With r²SCAN+rVV10, we obtain for SiBi4Se7 [#164] a cell length a of 4.093 Å and a cell length c of 22.69 Å.

With r²SCAN+D3(BJ), we obtain for Hf4S4SeTe3 [#156] a cell length a of 3.752 Å and a cell length c of 25.22 Å.

With GGA-PBEsol, we obtain for MnNi3 [#139] a cell length a of 3.500 Å, a cell length c of 14.03 Å, a density of 8.923 g cm⁻³, an average nearest-neighbour interatomic distance of 2.470 Å and a minimum interatomic distance of 2.468 Å.

With GGA-PBEsol, we obtain for Ta substituting for Y (site 2 of 2) in YInO3 [P63cm] (1 in 6) a cell length a of 6.214 Å, a cell length c of 12.36 Å, an average distance from the dopant site to its 7 nearest neighbors of 2.121 Å and an atomic volume change ΔΩ/Ω0 of -0.680 %.

Calculations on Cs2SrCdAs2 [#115] with HSE06 hybrid DFT yield a cell length a of 5.022 Å and a cell length c of 8.605 Å.

Calculations on Bi(Si) in Pt3Si [#12] (1 out of 8) with r2SCAN meta-GGA yield a cell length a of 7.837 Å, a b-axis length of 7.856 Å, a cell length c of 5.455 Å, an average distance from the dopant site to its 6 nearest neighbors of 2.691 Å and an atomic volume change ΔΩ/Ω0 of 2.694 %.

Calculations on Ti4N3 [#139] with r2SCAN meta-GGA yield a cell length a of 4.208 Å and a cell length c of 8.498 Å.

With r2SCAN meta-GGA, we obtain for Zn(Ag) (next to 6 Ag, 4 Au and 2 Pt) in PtAuAg2 [#25] (1 out of 16) a cell length a of 2.837 Å, a b-axis length of 4.092 Å, a cell length c of 5.719 Å, an average distance from the dopant site to its 12 nearest neighbors of 2.838 Å and an atomic volume change ΔΩ/Ω0 of -0.590 %.